{"compound": "bixbyite In2O3", "space_group": "Ia-3", "system": "Os on In's site, charge +1, spin 1, on the In site with 6 O at a mean 2.18 Å, about Ci symmetry, nucleus: In with 6 O at 2.12 to 2.29 Å, 3.36 Å from the atom with the most spin, mean of 2 alike", "method": "HSE06 hybrid DFT", "remark": "the isotropic part lacks core polarization", "isotropic ¹¹⁵In hyperfine coupling a [MHz]": 108, "axial ¹¹⁵In hyperfine coupling b (A∥ = a + 2b) [MHz]": 3.36}
{"compound": "InGaZnO4 (IGZO)", "space_group": "#10", "system": "Vac_{In}–Sn_{In}, Ga and Zn ordered in rows, charge -1, spin 1/2, on the In site with 6 O at a mean 2.19 Å and the In site with 6 O at a mean 2.19 Å, about C1 symmetry, nucleus: In with 6 O at 2.11 to 2.27 Å, 3.98 Å from the atom with the most spin", "method": "PBEsol on HSE06 geometries", "remark": "the isotropic part lacks core polarization", "isotropic ¹¹⁵In hyperfine coupling a [MHz]": -13.1, "axial ¹¹⁵In hyperfine coupling b (A∥ = a + 2b) [MHz]": 0.12}